{"formula": "adsorption system of RuO4 on hydroxylated In2O3(111) (bixbyite), 3.4 bridging OH nm^-2", "case": "coverage 0.56 per nm², intact", "xc": "ωB97M-V//r²SCAN+rVV10", "remark": "not checked against measurements", "adsorption energy (negative if bound) [eV]": -0.83}
{"formula": "heterostructure of SiO2 on 4H-SiC with (11-20) substrate orientation", "case": "C atom (bonded to 1 C at 1.56 Å and 3 Si at 1.92 to 1.95 Å; 1.7 Å from the defect's centre; 5.5 Å into the 4H-SiC from the interface) at a Si vacancy (charge +1; spin moment 1 μB; 6.8 Å into the 4H-SiC from the interface) in a stack", "xc": "r²SCAN ΔSCF on HSE06 geometries", "remark": "atoms' shifts narrowly missed their lab check; one small model of the interface; the mean of any spin-split line; atoms move off their sites", "core-level C 1s binding-energy shift (relative to the mean line inside the 4H-SiC without the defect) [eV]": 1.08}
{"formula": "clean Mo(110) surface", "case": "band of the rock of CH2 bonded to C and Zn (one mode per cell) at the reacting site after the step ZnEt2 → ZnEt* + Et*, 1.1 nm² cell", "xc": "rev-vdW-DF2", "remark": "not checked against measurements; the product may have lower forms", "infrared intensity (per cell, field normal to the surface) [km/mol]": 1.0}
{"formula": "otherwise Cl-passivated Ge(001)-(2×1) surface", "case": "band of the bend of GeH bonded to three Ge (2 modes per cell) at the reacting site after the step SiH4(g) → SiH3* + H* (at the two atoms of one dimer (bare Ge and bare Ge)), 2.6 nm² cell", "xc": "r²SCAN+rVV10", "remark": "not checked against measurements; the product may have lower forms", "infrared intensity (per cell, field normal to the surface) [km/mol]": 0.4}
{"formula": "amorphous In-Ga mixed oxide with a molar In-to-Ga ratio of 1:5", "case": "In atom (with a share of the trapped electrons; neighbours O at 2.18, 2.19, 2.19, 2.21 and 2.53 Å; nearest metal In at 2.86 Å; 3.7 Å from the defect) at interstitial H (charge -1; as a hydroxyl; nearest metals Ga at 2.5 Å, Ga at 2.6 Å, Ga at 2.8 Å, Ga at 3.0 Å and Ga at 3.2 Å)", "xc": "HSE06 ΔSCF on r²SCAN geometries", "remark": "not checked against measurements; a learned potential made the glass; metals trap two of the electrons, and in HSE06 such forms are almost never as stable as charge +1; includes a lasting rearrangement of the glass; without the cell's charged background, about 0.2 eV higher per unit of positive charge", "core-level In 3d binding-energy shift (relative to its element's mean in the defect-free film) [eV]": -0.37}
{"formula": "wurtzite AlN", "sg": "P63mc, no. 186", "case": "Ni_Al center, charge +1, spin 1, about C3v symmetry, nucleus: N with 4 Al at 1.88 to 1.90 Å, 4.78 Å from the atom with the most spin, mean of 6 alike", "xc": "PBEsol on HSE06 geometries", "remark": "may be spin-contaminated", "isotropic ¹⁴N hyperfine coupling a [MHz]": 0.68, "axial ¹⁴N hyperfine coupling b (A∥ = a + 2b) [MHz]": 0.50, "quadrupole coupling eQVzz/h of ¹⁴N [MHz]": 0.11, "net spin on the atom (in its Voronoi cell) [electrons]": 0.017}
{"formula": "gas-phase reaction ReF6 + HCOOH → Re(HCOO)F5 + HF", "xc": "ωB97M-V//ωB97X-D3(BJ)", "remark": "this method missed its lab check on transition metals' reaction enthalpies; strong spin-orbit coupling is left out", "reaction enthalpy at 298 K [kJ/mol]": 24.1, "Gibbs energy of reaction at 100 °C and 1 bar [kJ/mol]": 38.7, "Gibbs energy of reaction at 200 °C and 1 bar [kJ/mol]": 42.2, "Gibbs energy of reaction at 300 °C and 1 bar [kJ/mol]": 45.5, "Gibbs energy of reaction at 400 °C and 1 bar [kJ/mol]": 48.7}
{"formula": "monoclinic ZrO2", "case": "Ta_Zr–Ge_Zr pair, charge +1, atom: O with 1 Ge at 1.93 Å, 1 Ta at 2.11 Å and 1 Zr at 2.22 Å, 1.9 Å from the defect", "xc": "DFT (r2SCAN)", "Bader charge of O (ground state) [e]": -1.28, "change in the Bader charge of O (from the perfect crystal) [e]": 0.02}
{"formula": "gas-phase dissociative ionization e⁻ + BMe2(tBu) → BMe(tBu)⁺ + CH3 + 2 e⁻", "xc": "r²SCAN-D4//ωB97X-D3(BJ)", "remark": "not checked against measurements", "thermochemical threshold energy at 0 K [eV]": 9.91}
{"formula": "regular Si-O bond adjacent to the HfO2/Si(001) interface", "case": "0.4 Å into the Si from interface 1, the upper (001) face of Si against HfO2, total charge 0, reaction: among the atoms of Si-O + HF, a step that breaks Si-O, Hf-O, O-Hf, O-H, Hf-F, Hf-O, O-Hf, Hf-O and Hf-F and forms Si-F, O-H, O-Hf, O-Hf, Hf-O, Hf-O and O-Hf", "xc": "RPBE", "remark": "one path at one site in one model; a more direct path may be much lower; may include a change elsewhere in the stack; not checked against measurements", "energy of the transition state relative to the neutral site alone and HF in the gas [eV]": 2.26}
{"formula": "an intermediate of the gas-phase ligand exchange Co(Me-amd)2 + Al(CH3)3 → Co(Me-amd)(CH3) + Al(Me-amd)(CH3)2", "case": "quartet, with both the old and the new bonds; Me-amd: N,N'-dimethylacetamidinate", "xc": "r²SCAN-D4//ωB97X-D3(BJ)", "remark": "not checked against measurements", "enthalpy at 298 K relative to the separated reactants [kJ/mol]": -150.5}
{"formula": "hexagonal GaN", "sg": "P63mc, no. 186", "case": "substitutional In on the Ga site at a perfect basal ⟨a⟩ screw dislocation, Burgers vector 1/3⟨11-20⟩, line along ⟨11-20⟩, core structure: shuffle set, in the middle of a six-membered ring, one defect per 12.7 Å of line", "xc": "HSE06 on r²SCAN geometries", "remark": "the same calculation in r2SCAN missed its lab check in Si", "binding energy to the dislocation (positive if they attract, Fermi level 0.16 eV above the valence band) [eV]": 0.78, "binding energy to the dislocation (positive if they attract, Fermi level 2.98 eV above the valence band) [eV]": 0.78}